Calculated properties

LAK on r2SCAN geometries run on amorphous InGaZnO4 of low density (5.53 g/cm³), In atom (bonded to 5 O; 3.27 Å from the defect) at an O vacancy (charge 0; the missing O was bonded to 2 In and 2 Ga; nearest metals Ga at 1.7 Å, In at 1.8 Å, In at 2.4 Å, Ga at 2.5 Å and In at 3.3 Å) (remark: such values missed their lab check, which had only other elements; a learned potential made the glass; the sign means little, as η is near 1) finished: ¹¹⁵In quadrupolar coupling constant C_Q = 147 MHz